Calculated properties

Within GGA-PBEsol, Ba2Pd4Sb2S in P-3m1 is found to have a net magnetic moment μ of 0.00 μ_B/atom. CuTl3O2 in C2/c was studied in BEEF-vdW, where its net magnetic moment μ equals 0.00 μ_B/atom. CaOSe in P-43m was studied in optB86b-vdW, where its net magnetic moment μ equals 0.00 μ_B/atom. ZnY2N2S in R-3m was studied in r2SCAN meta-GGA, where its net magnetic moment μ equals 0.00 μ_B/atom. Within r2SCAN meta-GGA, TlAuSe2O8 in C2/m is found to have a net magnetic moment μ of 0.00 μ_B/atom. Within r2SCAN meta-GGA, Au2Cd in Immm is found to have a net magnetic moment μ of 0.00 μ_B/atom. LaPbBaF7 in Imm2 was studied in r2SCAN meta-GGA, where its net magnetic moment μ equals 0.00 μ_B/atom. Ir3CeAs in P4mm was studied in GGA-PBE, where its net magnetic moment μ equals 0.00 μ_B/atom. CuNa5OTe2 in P4mm was studied in r2SCAN meta-GGA, where its net magnetic moment μ equals 0.00 μ_B/atom. Cs2Ca2Zn2Te7 in C2/m was studied in r2SCAN+rVV10, where its net magnetic moment μ equals 0.00 μ_B/atom. K3Tl3As2 in Cmmm was studied in r2SCAN meta-GGA, where its net magnetic moment μ equals 0.00 μ_B/atom. Within r2SCAN meta-GGA, ThZnN2 in Cmcm is found to have a net magnetic moment μ of 0.00 μ_B/atom.